Computed values

Calculations on claudetite II (As2O3) (P21/c) with r2SCAN yield a heat of formation of -1.3 eV/atom. In the lab, it shows a formation enthalpy of -313 kcal/mol for As4O6 (monoclinic, 298 K). Calculations on CaHgOBr2 (P2_1/c, monoclinic) with r²SCAN+rVV10 yield a heat of formation of -1.6 eV/atom. Calculations on Hf3Se2S7 (P-1, triclinic) with HSE06+D3 yield a heat of formation of -1.4 eV/atom. With HSE06+D3, we obtain for HfS3 (P21/m) a heat of formation of -1.4 eV/atom. With r²SCAN+rVV10, we obtain for Mg2SbN (P63/mmc) a heat of formation of -0.7 eV/atom. Calculations on Ti2O (dititanium monoxide) (R-3m, rhombohedral) with r2SCAN yield a heat of formation of -1.8 eV/atom. Calculations on TaOBr2 (C2/m, monoclinic) with r²SCAN+rVV10 yield a heat of formation of -1.8 eV/atom. Calculations on Sc2Fe12P7 (Pm, monoclinic) with r2SCAN yield a heat of formation of -0.6 eV/atom. With r2SCAN, we obtain for Ca3Zr2TiO9 (Pnma, orthorhombic) a heat of formation of -3.5 eV/atom. Calculations on Os2HfGa (Fm-3m, cubic) with r2SCAN yield a heat of formation of -0.3 eV/atom. Calculations on K3Be2F7 (P-42_1m, tetragonal) (NSP calculation) with r²SCAN+rVV10 yield a heat of formation of -3.3 eV/atom. Calculations on Ca3UO6 (tricalcium uranate) (R-3, rhombohedral) with r2SCAN yield a heat of formation of -3.4 eV/atom. Experimentally, Ca3UO6 (phase not stated) has a formation enthalpy of -3305.4 kJ/mol (298.15 K, solution calorimetry). With r²SCAN+rVV10, we obtain for Sn4O7 (Pm) (no spin) a heat of formation of -1.7 eV/atom. With r²SCAN+rVV10, we obtain for NdN (Fm-3m) a heat of formation of -1.7 eV/atom. Experiment gives NdN (Fm-3m) a formation enthalpy of -73 kcal/mol (NaCl type). Calculations on Ba5H2O2I4 (Cmcm) with r²SCAN+rVV10 yield a heat of formation of -2.1 eV/atom. With r2SCAN, we obtain for BaBeSiO4 (R3, rhombohedral) a heat of formation of -3.2 eV/atom. With optB86b-vdW, we obtain for AgCuI2 (P4/nmm, tetragonal) a heat of formation of -0.1 eV/atom. Calculations on mullite-type Bi2Ga4O9 with r2SCAN yield a heat of formation of -1.8 eV/atom. With r2SCAN, we obtain for TlCdAsTe3 (R3m, rhombohedral) a heat of formation of -0.2 eV/atom. Calculations on KMo2SbO8 (P-1, triclinic) with r2SCAN yield a heat of formation of -2.0 eV/atom. With r2SCAN, we obtain for MnNiP (P-62m, hexagonal) a heat of formation of -0.6 eV/atom. Calculations on Zr2VO5(PO4) (C2/m, monoclinic) with r2SCAN yield a heat of formation of -3.1 eV/atom. Calculations on half-Heusler ScRhTe with r2SCAN yield a heat of formation of -1.2 eV/atom. Calculations on TiNF (titanium nitride fluoride) (Pbcm, orthorhombic) with r2SCAN yield a heat of formation of -2.5 eV/atom.